DFT results

r²SCAN, for one domain at 0 K predicts that MgSiN2 (P41212) has a magnitude of d33 along [001] of 0.0 pC/N. r²SCAN gives PtZn3 (Pm-3m) a hyperbolic window width ΔE of 0.00 eV, a C* (CIE L*C*h) of 2, a lightness index L* of 84, a CIELAB red–green component of 2, a yellowness (b*) of 1 and a lowest plasma energy Ep over electric-field directions of 8.60 eV. r²SCAN+rVV10 predicts that Na3W2O7 (Cmc21) has a lowest plasma energy Ep over electric-field directions of 0.60 eV, a plasma frequency anisotropy ωp,mid/ωp,max along the principal axes of 0.99, a solar absorptance of a flat surface of 67 %, a daylight transmittance at a film thickness of 10 nm of 96 %, a localised surface plasmon Q factor (−ε1/ε2) for 633 nm light of 0.00 and an optical reflectivity at a wavelength of 633 nm of 6 %. r²SCAN predicts that wurtzite LaN (remark: without LO-TO splitting) has a top zone-centre optical mode of 388 1/cm. r²SCAN+U predicts that Fe₅Ti₂WO₁₂ (P1) has a calculated energy band gap of 1.33 eV. r²SCAN predicts that beta1-NiZn (P4/mmm) has a calculated density of 8.91 g cm⁻³, a formation energy with respect to competing phases of -51 meV/atom, an atomization energy per atom of 3.32 eV atom⁻¹ and a DOS at EF of 0.27 per eV per atom. HSE06+D3 gives HfGe₂N₄ (R-3m) an atomic volume of 11.5 Å³ per atom. derived from AMSET without the carriers' screening of phonons (r²SCAN's bands fitted to HSE06's, with spin-orbit coupling), and from the phonons' Boltzmann equation (r²SCAN+rVV10) gives Si₂Te₃ (P1) (temperature: 300) an n-type zT_max at 900 K with κ_lat extrapolated from 300 K of 0.9. As measured, P2S3 (phase not stated) has a formation enthalpy of -0.167 eV/atom (298 K). r²SCAN+rVV10 gives P₂S₃ (P2₁/c) an enthalpy of formation of -0.19 eV atom⁻¹. r²SCAN gives a (010) slab of ordered SnAs₁.₅P₀.₅ (Pbam) a surface formation energy of 0.07 J m⁻². Meep, on r²SCAN gives Ti₂RhIr₃Zn₂ (Pn-3m) a wire-grid polarizer extinction ratio at 365 nm of 46.3 dB and a WGP transmission T (λ = 365 nm) of 60 %. r²SCAN+U predicts that Na₃Ni₂SbO₆ (C2/m) has a total magnetic moment per atom of 0.00 μ_B/atom.